First-principles data

Calculations on a C atom (in C5MoO5; bonded to O and Mo, and to 3 Ni of the surface; one of 3 alike) of reacted Mo(CO)6 (split into C5MoO5 (on Ni) and CO (on Ni)) on bare Ni(111) slab (surface concentration Γ = 1.20 nm⁻²) with r2SCAN+rVV10 (remark: other products may be lower) yield a bonded C–O distance of 1.22 angstrom, a bonded C–Mo distance of 2.24 angstrom, a minimum C–Ni bond distance to the substrate of 1.92 angstrom, a max. C-Ni bond length (adsorbate-substrate) of 2.24 angstrom and a z − z(top heavy atom of the adsorbate-free surface) of 1.6 angstrom. With PBEsol at r2SCAN's lattice, we obtain for a carbon-for-oxygen substitution next to a vacant oxygen site (C_O–Va_O) in ordered Hf0.5Zr0.5O2 (space group Pc, #7) (polar orthorhombic phase, alternating Hf and Zr (001) planes, +3 charge state, 3-fold coordinated O site, C1 symmetry) a bond length r(C–O) in the defect centre of 1.393 angstrom.